First-principles data

According to PBE, Ge2Si [C2/m] has a volume per atom of 22.7 Å3/atom.
At the MACE-MPA-0 (machine-learned potential) level, D022 tantalum trialuminide [I4/mmm] shows a lowest optical phonon frequency at Γ (imaginary shown as negative) of 176.0 1/cm.
According to r2SCAN, NbTaCN [Pm] has a minimum distance from N to its nearest neighbors of 2.020 Å and a largest N–ligand distance in the first coordination shell of 2.178 Å.
At the PBEsol level, PbBeSSe [P3m1] shows a mass density of 5.709 g/cc, an average nearest-neighbor distance ⟨dNN⟩ of 2.324 Å, a lattice constant a of 3.755 Å, a cell length c of 7.794 Å and an average Be-site bond length (4 nearest neighbors) of 2.234 Å.
According to PET-OMAD-S (machine-learned potential), AlIn2PSb2 [Imm2] has a volume per atom of 29.3 Å3/atom.
At the r2SCAN level, Sn2CoAu [P3m1] ((0001) biaxial strain, ε = +1.5%) shows a volume per atom of 19.8 Å3/atom.
According to PBEsol, VHfO4 [Pc] has a minimum distance from Hf to its nearest neighbors of 2.032 Å and a largest Hf–ligand distance in the first coordination shell of 2.236 Å.
According to PBEsol, CPb2 [Imma] has a volume per atom of 24.0 Å3/atom.